Computed values

[SG4] Ba₃SiS [#74] (remark: without LO-TO splitting): highest Γ-point phonon frequency = 250 cm-1
[rev-vdW-DF2] alpha-NbO₂ [#88], -1% biaxial strain in the (001) plane: E(ε) − E(0) = 2.434 meV per atom, average in-plane stress (σ_xx + σ_yy)/2 (tensile > 0) = -3.373 GPa
[EV93] MgBe4SSe4 [R3m], +2% biaxial strain in the (10-10) plane: hole effective mass (harmonic mean over directions) = 0.659 m_0
[rMS-RPBEl] NbMo₁₁ [#71]: N(E) within ~0.4 eV of E_F = 0.570 states/eV per atom
[PET-OMat-S (machine-learned potential)] CoNi₇B₄ [#35] (remark: without LO-TO splitting): highest Γ-point phonon frequency = 557 cm-1
[r²SCANh] HfSn₂S₅Se [#8], at 1 GPa: theoretical minimum direct band gap = 1.919 eV
[DFT-r2SCAN] Cu₂CdSnTe₄ [#121], -1.2% biaxial strain in the (110) plane: V/N = 29.8 Å3/atom
[PET-MAD-S 1.6 (machine-learned potential)] RaMgSbH [#156], on the lattice of RaMgAsH: B_0 = 51 GPa
[r²SCAN+D3(BJ)] Nb₂ZrSeTe₅ [#156], -1.2% biaxial strain in the (0001) plane: N(E) within ~0.2 eV of E_F = 0.606 states/eV per atom, E(ε) − E(0) = 2.753 meV per atom, average in-plane stress (σ_xx + σ_yy)/2 (tensile > 0) = -1.405 GPa
[optB88-vdW] BaNbSb₂ [#166]: N(E) within ~0.2 eV of E_F = 0.805 states/eV per atom, avg. Fermi velocity v_F = 2.732 10⁵ m/s
[HSE06+D3(BJ)] TiNBr [R-3m], +1.5% biaxial strain in the (0001) plane, other dimensions held: theoretical minimum direct band gap = 2.388 eV
[r²SCAN+rVV10] WNb₃S₇Te [#6], at 4.5 GPa: longest center-to-vertex distance in the S coordination polyhedron = 2.478 Å, ΔV/V = -7.535 %
[DFT-PBEsol] YLuO₃ [#62], -1.5% biaxial strain in the (100) plane: theoretical band-gap energy = 4.39 eV
[PBEsol+D3(BJ)] AuS [#12] (remark: doubtful: it relaxed to a cell whose proportions differ from the given one's by over 8%): V/N = 18.9 Å3/atom
[DFT-PBEsol] U₂Co₃Si [#194], +1.2% biaxial strain in the (0001) plane: N(E) within ~0.4 eV of E_F = 1.601 states/eV per atom, degree of spin polarisation around E_F = 7.92 %, largest local spin magnetic moment μ_spin = 0.297 Bohr magnetons, E(ε) − E(0) = 3.789 meV per atom, average in-plane stress (σ_xx + σ_yy)/2 (tensile > 0) = 3.928 GPa
[DFT-PBEsol] Fe₄TiSi₃ [#123] (remark: without LO-TO splitting): highest Γ-point phonon frequency = 477 cm-1